Sr3V2O3S4 (P63), (12-30) surface, ending in Sr (out of Sr2O) over O, S, O (out of OS), S (out of OS), VS, SrO (out of Sr2O) and S, from the bulk band edges / HSE06 / surface ionization potential 4.49 eV
Y5Ir2O12(001) (C2/m), half a layer of Ir termination above 2 O, from the bulk band edges / HSE06 / surface ionization potential 6.61 eV
Lu5Ru2O12(11-2) (C2/m), O termination above RuO4, from the bulk band edges / HSE06 / surface ionization potential 6.10 eV